First-principles data

With vdW-DF-cx, we obtain for neutral yttrium on the silver site (Y(Ag)) (6-fold site) in YAg₅ [#216] (24 atoms/cell) a DOS near EF (about ±0.4 eV) of 0.448 states/eV per atom. With DFT (r2SCAN), we obtain for a (110)-oriented surface of CsPdBr₃ [#15] (slab thickness = 6.3 Å) a mean nearest-neighbour (NN) spacing of 2.692 Å, a film thickness (nucleus to nucleus) of 4.496 Å and a shortest interatomic contact of 2.454 Å. Calculations on a substitutional gallium impurity at the zinc site (Ga(Zn)) in ordered Cd₀.₅Zn₀.₅Se₀.₅Te₀.₅ [#31] (substituted fraction x = 1/8) with DFT (LDA) (remark: doubtful: it includes the strain energy of another functional's geometry) yield a ΔE_sub of 0.8 eV. With hybrid DFT (HSE06), we obtain for stannite Cu2CdSiTe4 [I-42m] a calculated largest energy gap near the Fermi level of 1.277 eV and a calculated highest occupied to lowest unoccupied eigenvalue gap of 1.277 eV. With hybrid DFT (HSE06), we obtain for Sr2In2Al [C2/m] a calculated energy gap of 0.0 eV. With HISS, we obtain for the neutral aluminum vacancy (V(Al)) (site 2 of 5) in Ni₂CuAl₅ [#160] (32 atoms/cell) a DOS near EF (about ±0.4 eV) of 0.312 states/eV per atom. Calculations on a substitutional silicon impurity at the platinum site (Si(Pt)) (site 3 of 3) in PtS [#84] (substituted fraction x = 1/16) with hybrid DFT (HSE06) yield a calculated largest energy gap near the Fermi level of 0.404 eV and a calculated highest occupied to lowest unoccupied eigenvalue gap of 0.233 eV. In experiments on PtS (tetragonal, B17, P42/mmc), the band gap is 0.64 eV (polycrystal, thermal gap, p-type). Calculations on Ba3VO6 [Cmc21] with HSEsol (remark: doubtful: a hybrid seldom loses a moment, so this one has probably kept a false state from its start) yield a calculated largest energy gap near the Fermi level of 3.612 eV, a calculated highest occupied to lowest unoccupied eigenvalue gap of 0.000 eV and a largest local magnetic moment (spin contribution) of 0.000 Bohr magnetons. Calculations on Hf substituting for Ta (3-fold site) in Ta2NbN3 [P-6] (1 in 12) with DFT (r2SCAN) yield a DOS near EF (about ±0.4 eV) of 0.090 states/eV per atom. With hybrid DFT (HSE06), we obtain for a substitutional titanium impurity at the zirconium site (Ti(Zr)) in ordered Hf₀.₅Zr₀.₅Ir₃ [#123] (substituted fraction x = 1/4) a DOS near EF (about ±0.4 eV) of 0.514 states/eV per atom. With EAM (force field), we obtain for a (010)-oriented surface of Ag₅Cu₄ [#42] (slab thickness = 17.6 Å) an E_surf of 1.0 J/m². With DFT (r2SCAN), we obtain for a (001)-oriented film of MgZrN₂ (~11 Å slab cut parallel to {11-20} of the hexagonal parent structure, with Cu occupying the outermost Mg sites) a DOS near EF (about ±0.2 eV) of 0.059 states/eV per atom. Calculations on NbCoGe [Pnma] with vdW-DF3-opt1 yield a DOS near EF (about ±0.4 eV) of 0.624 states/eV per atom. With DFT-PBEsol, we obtain for a (112̄0)-oriented surface of Ti₄GaSn [#187] (slab thickness = 9.2 Å) an E_surf of 1.7 J/m². Calculations on TiCrIr₆ [#187] with DFT (r2SCAN) yield a length of lattice vector a of 5.435 Å and a c-axis lattice parameter of 4.341 Å. Calculations on Ti substituting for V in Mg3V2O8 [Cmce] (1 in 4) with BEEF-vdW (remark: doubtful: it includes the strain energy of another functional's geometry) yield a ΔE_sub of 0.7 eV. Calculations on a (112̄0)-oriented surface of Mg₂YCu₂Ge₂ [#166] (slab thickness = 10.5 Å) with BEEF-vdW (remark: doubtful: it includes the strain energy of another functional's geometry) yield an E_surf of 1.0 J/m². Calculations on Hf2Ti2Te3S3Se2 [P1] with rev-vdW-DF2 yield a V/N of 24 Å³/atom. With hybrid DFT (HSE06), we obtain for LaTaN2O [P21/m] an enthalpy of formation of -2.0 eV/atom. Calculations on a (112̄0)-oriented surface of BaSr₂Ca₄ [#156] (slab thickness = 8.0 Å) with hybrid DFT (HSE06) (remark: doubtful: it includes the strain energy of another functional's geometry) yield an E_surf of 0.4 J/m². With DFT-PBEsol, we obtain for NaSi₅Ge [#36] a DOS near EF (about ±0.4 eV) of 0.241 states/eV per atom, a largest normal-mode wavenumber at the simulation cell's Brillouin-zone center of 450.2 cm⁻¹ and a NaSi₆–NaGe₆ mixing energy (Cmcm endmembers as reference) of 7.898 meV atom⁻¹. With DFT (r2SCAN), we obtain for ZnBi₂O₆ [#162] a length of lattice vector a of 5.452 Å and a c-axis lattice parameter of 4.468 Å. With BLYP, we obtain for a (110)-oriented film of NbRhAl₂ (roughly 8 angstroms thick, using the ordered phase's crystallographic axes, outermost aluminum atoms replaced by copper) a WF of 3.9 eV. With hybrid DFT (HSE06), we obtain for YSc₂N₃ [#59] a calculated largest energy gap near the Fermi level of 0.940 eV and a calculated highest occupied to lowest unoccupied eigenvalue gap of 0.940 eV. Calculations on Ti3Ta2Ru4Co [P4mm] with PET-OMat-S (machine-learned potential) yield an enthalpy of formation of -0.5 eV/atom. Calculations on a substitutional arsenic impurity at the germanium site (As(Ge)) in stannite Cu₂CdGeSe₄ [#121] (substituted fraction x = 1/5) with DFT-PBEsol (remark: doubtful: the moment doesn't fit the electron count, so bands are partly filled on this k-mesh) yield a net spin magnetization integrated over the cell of 0.888 Bohr magnetons and a largest local magnetic moment (spin contribution) of 0.077 Bohr magnetons. Calculations on ZrMoHfTaC₂N₂ [#12] with hybrid DFT (HSE06) (remark: doubtful: it includes the strain energy of another functional's geometry) yield a Zr₂HfTaC₂N₂–Mo₂HfTaC₂N₂ mixing energy (C2/m endmembers as reference) of -53.77 meV atom⁻¹. With MVS, we obtain for Zr2Rh2InGa [Amm2] a DOS near EF (about ±0.4 eV) of 0.692 states/eV per atom. With DFT (r2SCAN), we obtain for LaY₂Fe₄Ni₅ [#5] a mean nearest-neighbour (NN) distance of nickel for a coordination number of 6 of 2.535 Å and a mean nearest-neighbour (NN) distance of iron for a coordination number of 6 of 2.518 Å. With r2SCAN+D3(BJ)+SOC, we obtain for a sheet of TiHfTaSe6 [Cm] (1 layer) a WF of 5.1 eV. Calculations on W5Mo7 [P2/m] with vdW-DF-cx yield a DOS near EF (about ±0.4 eV) of 0.589 states/eV per atom. Calculations on a (110)-oriented surface of SrFe₂ZrO₆ [#31] (slab thickness = 8.8 Å) with WC (remark: not the ground state) yield a DOS near EF (about ±0.2 eV) of 0.348 states/eV per atom, a spin polarization ratio near the Fermi energy of -88.18 % and a largest local magnetic moment (spin contribution) of 3.818 Bohr magnetons.